Computed values

Within DFT (r2SCAN), the Ca-N pair (Ca$_{Al}$–N$_{O}$) in α-Al$_2$O$_3$ (charge 0) (remark: such values missed their lab check, which had only other elements) is found to have an initial-state Al 2p core-level binding energy shift relative to the pristine crystal for an atom 2.1 Å from the defect center of -0.17 eV, an initial-state Al 2p core-level binding energy shift relative to the pristine crystal for an atom 2.3 Å from the defect center of -0.01 eV, an initial-state Al 2p core-level binding energy shift relative to the pristine crystal for an atom 2.4 Å from the defect center of 0.01 eV, an initial-state Al 2p core-level binding energy shift relative to the pristine crystal for an atom 3.6 Å from the defect center of 0.13 eV and an initial-state Al 2p core-level binding energy shift relative to the pristine crystal for an atom 4.6 Å from the defect center of 0.66 eV.

B on Al's site next to Mg on Al's site in wurtzite AlN (P63mc) (charge -1) was studied in DFT (r2SCAN) (remark: such values missed their lab check, which had only other elements), where its initial-state Al 2p core-level binding energy shift relative to the pristine crystal for an atom 4.2 Å from the defect center equals -0.63 eV.